Simulation summary

Task: estimate the PBEsol+DMFT result for Ti2Ru (space group Fmmm).
Answer: largest long-lived d-shell local moment in the paramagnetic state 0.118 Bohr magnetons, max. instantaneous d moment 1.623 Bohr magnetons and effective mass enhancement 1.151

Q: What does HSE06 give for RbNbO3 (rubidium niobate) (space group #160) (remark: doubtful)?
A: The hole conductivity effective mass (directional harmonic mean) is 1.792 m_0.

Q: What does WC give for MnFeAl4 (space group #123)?
A: The theoretical band-gap energy is 0.00 eV.

Q: What does HSE06 give for As_Ge (6-fold site) in Al6Ge5 (space group #167) (1-in-30 replacement)?
A: The theoretical maximum gap around the Fermi energy is 0.780 eV and the theoretical gap between the highest occupied and lowest unoccupied levels is 0.000 eV.

Task: estimate the PBEsol+DMFT result for V2AlN (space group #194).
Answer: largest long-lived d-shell local moment in the paramagnetic state 0.242 Bohr magnetons, max. instantaneous d moment 1.839 Bohr magnetons and effective mass enhancement 1.329

Q: What does r²SCAN give for Ir2Sn3(010) surface (space group #15) (film 9.0 angstroms in thickness)?
A: The average nearest-neighbor distance ⟨d_NN⟩ is 2.569 angstrom, the slab thickness d between the centres of the outermost atoms is 7.587 angstrom and the smallest interatomic separation is 2.533 angstrom.

Task: estimate the HSE06 result for the (11-20) surface of ZrTa3Al2C2 (space group P3m1) (4.7 Å film).
Answer: theoretical band-gap energy 0.00 eV

Q: What does PBEsol give for Pb6Sn2TeS3Se4 (space group #8)?
A: The formation energy referenced to the R-3m phases of Pb3SnS2Se2 and Pb3SnTe2Se2 is 9.01 meV/atom.